BaFeTe3 in Cmcm | r2SCAN meta-GGA | largest atomic magnetic moment 3.24 μB | saturation magnetization 0.00 T | absolute value of the spin polarization at E_F 0.00 % | min(E_non-FM) − E_FM -130 meV per magnetic atom
FeS (iron(II) sulfide) in P2/c, j: 0.5, double counting: fixed, bands: r2scan, kelvin: 600 | r²SCAN+DMFT at 600 K with J = 0.5 eV and a fixed double counting | magnetic-ion character at the poorer band edge in DMFT, set to 0 if gapless or if a wide band determines the gap 0.00 %
Pt2Cr3Te4 in P3m1 | r2SCAN meta-GGA | bulk elastic modulus 37 GPa
LuTiO3 perovskite | r²SCAN+U | elastic shear modulus 75 GPa | Young's modulus 199 GPa
RbTiTe2 in C2/c | r2SCAN meta-GGA | elastic shear modulus 6 GPa | Young's modulus 16 GPa
Ag2ZnO4 in Fd-3m | r2SCAN meta-GGA | density ρ 6.62 g cm⁻³ | cohesive energy of the solid 3.00 eV atom⁻¹ | density of states at the Fermi level 0.184 per eV per atom
In2Ge2Te5 in R-3m | r²SCAN+rVV10 | computed VBM–CBM gap 0.00 eV
FeTiAsSe2 in C2/m | r²SCAN+rVV10 | ΔE_f -0.68 eV atom⁻¹
BaPt5In2 in I4/mmm | r2SCAN meta-GGA | total magnetic moment per atom 0.00 μ_B/atom
DyNiPtO4 in P4/mmm | r²SCAN+U | density ρ 8.95 g cm⁻³ | energy relative to competing phases 372 meV per atom | density of states at the Fermi level 0.41 per eV per atom
NbCoB in P-62m | r2SCAN meta-GGA | total magnetic moment per atom 0.00 μ_B/atom
TiNb2O4 in P1 | r²SCAN+U | density ρ 5.99 g cm⁻³ | energy relative to competing phases 25 meV per atom | density of states at the Fermi level 0.17 per eV per atom
TiTaFe6 in P-6m2 | r2SCAN meta-GGA | ΔE_f 0.08 eV atom⁻¹
Sn2NbTe6 in P6_3/mmc | r²SCAN+rVV10 (remark: the magnetic order is undecided) | total magnetic moment per atom 0.10 μ_B/atom
Ni3HfO5 in Cmcm | r²SCAN+U | V/N 9.8 A^3/atom
FeSi-type manganese monosilicide, double counting: fixed, bands: pbesol, kelvin: 300 | PBEsol+DMFT at 300 K with a fixed double counting | magnetic-ion character at the poorer band edge in DMFT, set to 0 if gapless or if a wide band determines the gap 0.00 %